crystal & space group & system & method & remark & result \\
\hline
monoclinic YAl3N4 & Cm, No. 8 & Zn atom occupying an Al lattice site (Zn(Al)), ordered alloy, Wyckoff position 2a, coordinated by 4 N at an average distance of 1.96 Å & HSE & this charge state isn't settled & distance between Zn and its nearest neighbor N in the +3 charge state 1.91 Å; Zn dopant offset from the lattice site at q = +3 0.73 Å; distance between Zn and its nearest neighbor N in the 0 charge state 2.04 Å; Zn dopant offset from the lattice site at q = 0 0.14 Å; distance between Zn and its nearest neighbor N in the -1 charge state 2.07 Å; Zn dopant offset from the lattice site at q = -1 0.04 Å \\
indium nitride & - & Zn atom occupying an In lattice site (Zn(In)) & r²SCAN & - & distance between Zn and its nearest neighbor N in the 0 charge state 2.04 Å; Zn dopant offset from the lattice site at q = 0 0.02 Å; distance between Zn and its nearest neighbor N in the -1 charge state 2.06 Å; Zn dopant offset from the lattice site at q = -1 0.01 Å \\